DFT results

- MoCp(CO)2(NO) adsorbed on Mo(110) precovered with 4.6 H per nm², 1.75 nm² cell: r2SCAN+rVV10//rev-vdW-DF2 (remark: the same calculation in rev-vdW-DF2 missed its lab check on clean surfaces; an adsorbed state may be short-lived; it may split as it lands) shift in adsorption energy vs. the clean surface (positive if weaker) 0.04 eV